First-principles data

CaScB4 (P6/mmm), (11-20) surface, 9.5 Å film / optB86b-vdW / density of states within about 0.2 eV of the Fermi level: 0.248 states/eV per atom
Au3CuIn (Pmmn) / r2SCAN+SOC / density of states within about 0.2 eV of the Fermi level: 0.347 states/eV per atom
BaZn2Si2 (I4/mmm) / HSE06 / density of states within about 0.2 eV of the Fermi level: 0.147 states/eV per atom
TiMoAl2 (Imm2), (010) surface, 12.6 Å film / HSE06 / density of states within about 0.2 eV of the Fermi level: 0.486 states/eV per atom
Ti5Co6Ni(001) surface (Immm), slab thickness = 17.8 Å / r2SCAN+rVV10 / density of states within about 0.2 eV of the Fermi level: 0.788 states/eV per atom
PdAu8Zn6(0001) surface (R-3), slab thickness = 10.6 Å / HSE06 (remark: doubtful) / density of states within about 0.2 eV of the Fermi level: 0.221 states/eV per atom
SnGeTe3(010) surface (Ima2), slab thickness = 6.3 Å / HSE06 / density of states within about 0.2 eV of the Fermi level: 0.158 states/eV per atom
Zr2Ni2In(110) surface (Cmmm), slab thickness = 11.3 Å / WC / density of states within about 0.2 eV of the Fermi level: 0.856 states/eV per atom
BaIrNiCu (R3m), (11-20) surface, 6.3 Å film / HISS / density of states within about 0.2 eV of the Fermi level: 0.388 states/eV per atom
Y8RuCu2, thin (110)-oriented layer, ~10 Å thick, indexed on the ordered crystal's axes, outermost Y replaced by La / r2SCAN / density of states within about 0.2 eV of the Fermi level: 0.735 states/eV per atom / spin polarisation near the Fermi level: -1.89 % / largest spin moment on one atom: 0.197 μB
Sc6SiSe3S2(010) surface (C2/m), slab thickness = 16.8 Å / r2SCAN+SOC / density of states within about 0.2 eV of the Fermi level: 0.520 states/eV per atom
RuPt8(110) surface (I4/mmm), slab thickness = 5.9 Å / r2SCAN / density of states within about 0.2 eV of the Fermi level: 1.505 states/eV per atom
ScZn2 (P6/mmm), (11-20) surface, 10.7 Å film / r2SCAN+rVV10 / density of states within about 0.2 eV of the Fermi level: 0.879 states/eV per atom
La5CS4 (I4/m) / optB88-vdW / density of states within about 0.2 eV of the Fermi level: 0.402 states/eV per atom
TaNb2WC4(11-20) surface (R3m), slab thickness = 4.7 Å / PBEsol / density of states within about 0.2 eV of the Fermi level: 0.576 states/eV per atom
CaZr4Zn5 (P4/mmm), (110) surface, 4.7 Å film / r2SCAN / density of states within about 0.2 eV of the Fermi level: 0.983 states/eV per atom